Calculated properties

## WRu2Ga [P4/mmm], (110) surface, 6.3 Å film
HSE06 results
remark: doubtful: it includes the strain energy of another functional's geometry
surface energy σ: 2.50 J/m²

## SrMgPt2Zn intermetallic [I-4m2, No. 119], neutral antisite zinc on the platinum sublattice, 25 atoms/cell
r2SCAN results
mean density of states in a window of roughly ±0.4 eV centred on E_F: 0.365 states/eV per atom

## K2TeBr4I2(001) slab [C2/m, No. 12], 6.4 Å slab
r2SCAN results
surface energy σ: 0.06 J/m²

## Mg3VRh4 intermetallic [R-3m, No. 166]
r2SCAN results
unit-cell parameter a: 4.337 Å
unit cell dimension c: 21.07 Å

## CaZnAsH [R-3m], (11-20) surface, 4.1 Å film
PBEsol results
ionization potential: 4.52 eV

## Ba2CuO3 (barium copper oxide) [Immm, No. 71], copper-site arsenic, 1 in every 5 substituted
HSE06 results
mean density of states in a window of roughly ±0.4 eV centred on E_F: 0.094 states/eV per atom

## BaO8Cl2 [Fddd, No. 70]
HSE12s results
calculated largest E_g near the Fermi energy: 8.496 eV
calculated energy gap between occupied and unoccupied states: 8.496 eV

## trilayer nickelate Ni3La4O8, nickel-site lithium (site 1 of 2), 1 in every 6 substituted
r2SCAN+rVV10 results
mean density of states in a window of roughly ±0.4 eV centred on E_F: 0.077 states/eV per atom
degree of spin polarisation around E_F: 40.66 %
total magnetization of the cell: 2.998 Bohr magnetons
highest spin magnetic moment among all atomic sites: 0.818 Bohr magnetons

## Ru8Cu2Ni3CoPt2 [I4mm, No. 107]
PBEsol results
mean density of states in a window of roughly ±0.4 eV centred on E_F: 1.290 states/eV per atom
degree of spin polarisation around E_F: -5.40 %
highest spin magnetic moment among all atomic sites: 1.184 Bohr magnetons
PtNi2CuRu4–PtCo2CuRu4 mixing energy (P4mm endmembers as reference): 3.956 meV per atom

## Hf5NbN6 (hafnium niobium nitride) [R32, No. 155], hafnium-site vanadium (site 2 of 2), 1 in every 20 substituted
r2SCAN results
ΔE_sub: 2.07 eV

## Sr2MgRh4Ge3 [C222], Al substituting for Ge (4-fold site), 1 in 9
PBEsol results
ΔE_sub: 0.07 eV

## Co2Al5 intermetallic [P63/mmc, No. 194], aluminum-site mercury (next to 6 Al and 6 Co), 1 in every 20 substituted
PBEsol results
mean density of states in a window of roughly ±0.4 eV centred on E_F: 0.357 states/eV per atom

## NaAg3S2 (sodium silver sulfide) [Fd-3m, No. 227], neutral vacant sulfur site, 24-atom cell, chemical potentials of the pure elements
rev-vdW-DF2 results
remark: doubtful: it includes the strain energy of another functional's geometry
E_form: 1.93 eV

## YPt3P (yttrium platinum phosphide) [Pm, No. 6]
PBEsol results
mean density of states in a window of roughly ±0.4 eV centred on E_F: 0.468 states/eV per atom

## In5S7 (indium sulfide) [C2/m, No. 12], (110) surface, 10.8 Å slab
r2SCAN results
mean distance to the closest neighbouring atom: 2.502 Å
separation of the film's two opposite outermost atomic planes: 9.937 Å
min. internuclear distance: 2.387 Å

## CsLi2BaBr5 (cesium lithium barium bromide) [P4/mmm, No. 123], barium-site lanthanum, 1 in every 4 substituted
r2SCAN results
calculated largest E_g near the Fermi energy: 4.102 eV
calculated energy gap between occupied and unoccupied states: 0.286 eV